Task: estimate the PBEsol on r2SCAN geometries result for one impact of a neutral 15 eV Ar atom on F-modified Si(100) (13.5 F nm⁻² added to the bare p(2×2) buckled-dimer reconstruction) (θ_i = 0°, b = 0.72 Å from F at +1.0 Å and 1.81 Å from Si at −0.2 Å relative to the top, T_slab = 0 K, at max force on the projectile) (remark: not checked against measurements; one trajectory, not a mean).
Answer: potential energy change ΔE_pot from the resting slab and far-off projectile 5.44 eV

Task: estimate the r2SCAN+rVV10 on r2SCAN geometries result for one impact of a neutral 50 eV Ar atom on a-SiO2 (free OH areal density 1.4 nm⁻²) (30° from the surface normal, b = 1.65 Å from O (0.6 Å below top) and b = 1.90 Å from Si (1.2 Å below top), T_slab = 0 K, at the peak-force instant of the projectile) (remark: not checked against measurements; one trajectory, not a mean; a learned potential made the glass).
Answer: potential energy change ΔE_pot from the resting slab and far-off projectile 22.18 eV